DFT results

1. pair of neutral Ne and I atoms in vacuum, collision treated classically, repulsive wall only, lowest state found, as a function of relative translational energy: scalar-relativistic PBE0 (remark: not checked against measurements) elastic momentum-transfer cross section Qm at 100 eV 3.49 Å², elastic momentum-transfer cross section Qm at 300 eV 2.13 Å², elastic momentum-transfer cross section Qm at 1000 eV 1.04 Å², elastic momentum-transfer cross section Qm at 3000 eV 0.489 Å²
2. supported Ir cluster of 6 atoms on α-SiO₂(101) (cristobalite) with 4.9 single SiOH/nm², lowest total energy among the structures sampled, no cluster-surface reaction: rev-vdW-DF2 (remark: the same calculation in r2SCAN+rVV10 missed its lab check; may include a change of the surface itself; rests on an intact structure that is metastable against reacting with the surface; a cluster changed between flat and heaped in this method; the flat form isn't level) energy per atom to break the cluster up completely into isolated adatoms on the surface 3.08 eV, ΔE for detaching one adatom to infinite separation on the surface 4.61 eV, ΔE per atom relative to bulk metal 3.10 eV, cluster binding energy per atom with respect to atoms in vacuum (> 0 if bound) 4.61 eV, reaction energy for dissociation into adsorbed fragments of 4 and 2 atoms 4.69 eV, reaction energy for dissociation into adsorbed fragments of 3 and 3 atoms 5.48 eV
3. the reaction Mo(PF3)4* → Mo(PF3)3* + PF3* on Si-terminated Mo3Si(110): harmonic transition-state theory on RPBE//rev-vdW-DF2 log10 of the rate constant of the forward reaction in s⁻¹ at 200 °C 6.7, log10 of the rate constant of the forward reaction in s⁻¹ at 300 °C 8.1, log10 of the rate constant of the forward reaction in s⁻¹ at 400 °C 9.0, common logarithm of the rate constant of the back reaction in s⁻¹ per site, at 300 °C and unit coverages -2.6
4. amorphous Al₂O₃ surface with an OH density of 7.2 nm⁻², reaction O-H* + MoO2Cl2 → O-MoO2Cl* + HCl at a full inhibitor layer of iodoethane (bound by EtI + H* → C2H5* + HI; 4.5 per nm²), surface cell area 1.11 nm², p = 10 Pa: transition-state theory on rev-vdW-DF2//r2SCAN+rVV10 (remark: not checked against measurements; a higher saddle may lie on the way; an unconfirmed saddle; one patch of a glass that a learned potential made; the slab has a lower form; with estimated vibrations) kB T² d ln k/dT for the reaction from the adsorbed state at 400 °C 0.51 eV, log10 of the surface reaction rate constant relative to the adsorbed state, k in s⁻¹, T = 400 °C 9.4, log kb (base 10, backward reaction, s⁻¹) at 400 °C 12.6, log10 of the reactive sticking coefficient at 400 °C -2.9
5. amorphous HfO₂ surface with an OH density of 6.7 nm⁻², bis(cyclopentadienyl)dimethylhafnium adsorbed, surface cell area 1.19 nm²: r2SCAN+rVV10 (remark: one patch of a glass that a learned potential made) shortest distance from the molecule's C to the surface's H 2.28 Å, Q_Bader(adsorbate) 0.01 e
6. bond-breaking step MoOBr₃* → MoOBr₂* + Br* on carbon-precovered molybdenum (110), 8.9 C nm⁻², supercell area of 1.12 nm²: rev-vdW-DF2 (remark: this method missed its lab check on clean surfaces' barriers; the layer has a lower arrangement that the search missed; the surface itself rearranges; may include a further rebuilding of the surface; the clean surface was searched harder than the layer) transition-state energy relative to that on the clean surface, both referenced to the gas phase -0.08 eV
7. Cl-atom loss on electron ionization of gaseous HfCl(OH) (products: Hf(OH)⁺ + Cl + 2 e⁻): PBE0-D3(BJ)//ωB97X-D3(BJ) (remark: not checked against measurements; the spin-orbit correction may lower a closed shell slightly too much) thermochemical threshold Eth(0 K) 11.51 eV
8. short-circuited WN(0001)/Pca2_1-ZrO₂(001)/WN(0001) heterostructure with each electrode terminated by its W plane, monodomain ferroelectric 8 cation layers thick, NiAs-phase WN strained to be commensurate with it, sharp interfaces, zero of polarization at cubic fluorite: r2SCAN+rVV10 (remark: the same calculation in HSE06 missed its lab check; the electrode is strained by up to 6.8%) n-type Schottky barrier with polarisation pointing away from the interface 1.96 eV, electron Schottky barrier height with polarization pointing toward the interface 1.94 eV, Schottky barrier for holes ΦBp (P away from the contact) 2.48 eV, p-type Schottky barrier with polarisation pointing towards the interface 2.50 eV